First-principles data

## Ta$_{2}$CoIrGe$_{2}$ [Pmc2$_{1}$]
r²SCAN results
average distance d$_{avg}$ from Ir to the 4 nearest atoms: 2.466 Å

## Mn$_{2}$GeO$_{4}$, (010)-oriented slab, thickness ~14 Å, Co replacing the outermost Mn atoms
HSE results
remark: doubtful
E$_{vac}$ − E$_{CBM}$: 3.80 eV

## Pt$_{8}$Al [I4/mmm]
PET-OMat-S (machine-learned potential) results
bulk elastic modulus: 231 GPa

## HgSnBi$_{2}$(110) surface [Fm$\bar{3}$m], 8.1 Å slab
HSE results
remark: doubtful: it includes the strain energy of another functional's geometry
surface energy σ: 0.22 J/m²

## ScCr2Ga4 [I4/mmm], (101) surface, 7.8 Å film
r2SCAN+rVV10 results
remark: doubtful: it includes the strain energy of another functional's geometry
surface energy σ: 1.46 J/m²

## HfIrAl5 [P4/mmm], Nb substituting for Hf, 1 in 4
r2SCAN+SOC results
average DOS within approximately ±0.4 eV of the Fermi level: 0.343 states/eV per atom

## NiGaO$_{3}$, (001)-oriented slab, ~9 Å slab cut parallel to {0001} of the hexagonal parent structure, with In occupying the outermost Ga sites
GGA-PBEsol results
ionization potential: 4.12 eV

## YVO3 [Pnma], Se substituting for O (5-fold site), 1 in 24
r²SCAN results
net magnetic moment of the simulation cell (spin only): 16 Bohr magnetons
maximum local spin moment: 1.635 Bohr magnetons

## YIr$_{2}$B$_{2}$(010) surface [Fddd], 9.2 Å slab
SevenNet-0 (machine-learned potential) results
surface energy σ: 1.29 J/m²

## MnBiO$_{4}$(110) surface [I4$_{1}$/amd], 5.1 Å slab
r2SCAN+rVV10 results
calculated bandgap energy: 0.34 eV

## PdCuAsO(100) surface [P4/nmm], 7.8 Å slab
PBEsol+DMFT results
largest instantaneous d-shell magnetic moment: 0.876 Bohr magnetons

## TaV$_{5}$W$_{6}$ [Immm]
GGA-PBEsol results
ΔE$_{f}$: -0.06 eV/atom